{"compound": "CsLaO2", "space_group": "P-3m1", "method": "HSE06", "calculated Eg^dir [eV]": 3.01}
{"compound": "K2Ti2O5", "space_group": "C2/m", "method": "HSE06", "calculated Eg^dir [eV]": 5.06}
{"compound": "ZrTeBr6", "space_group": "C2", "method": "optB86b-vdW", "volume per atom [Å3/atom]": 34.7}
{"compound": "CaIr2In9", "space_group": "P6/mmm", "method": "r2SCAN", "ρ_calc [g/cm3]": 8.38, "cohesive energy [eV atom⁻¹]": 3.45, "electronic density of states at the Fermi level N(EF) [per eV per atom]": 0.29}
{"compound": "Ca3GaP3", "space_group": "Pnma", "method": "HSE06", "calculated Eg^dir [eV]": 1.27}
{"compound": "Na3WO3F3", "space_group": "R3", "method": "r2SCAN", "volume per atom [Å3/atom]": 13.2}
{"compound": "Ba2FeP2", "space_group": "Ibam", "method": "r2SCAN+rVV10", "volume per atom [Å3/atom]": 27.5}
{"compound": "Rb3HgCl5", "space_group": "Fm-3m", "method": "r2SCAN+rVV10", "compression modulus [GPa]": 11}